When an O vacancy near the a-Al<sub>2</sub>O<sub>3</sub>/ZnO(11-20) interface (2.1 Å from interface 1 in a-Al<sub>2</sub>O<sub>3</sub>, coordinated by 3 Al) is calculated with DFT-HSE06 (remark: one site in one model; one charge is only metastable; not converged with the cell's size; a charge may be bound only by the small cell; a lower structure may be missing; this method missed its lab check; includes rebonding), the ε<sub>vert</sub>(+1→+2) − E<sub>VBM</sub>(ZnO) is 1.54 eV, the Franck-Condon relaxation energy in charge state +2 after the vertical transition from +1 is 2.97 eV and the ΔQ between the relaxed geometries of charge states +2 and +1 is 18.0 amu^½ Å.